Computed values

Q: What does PBEsol on r2SCAN+rVV10 geometries give for an m-HfO₂ (011) slab in vacuum (P21/c, 8 cation layers) (each face with 1 extra O in peroxide form per 37 Å² surface cell) (remark: not checked against measurements)?
A: The surface energy (mean of both faces, relative to the crystal and free O2 at 0 K) is 1.64 J m-2, the relative energy (references: bulk monoclinic P21/c and free O₂, 0 K) is 476.1 meV per cation, the ΔE per O added as peroxide (from bare film + O₂, ΔE < 0 favourable) is 0.006 eV and the vacuum-level difference ΔE_vac between the two sides (absolute value) is 0.00 eV.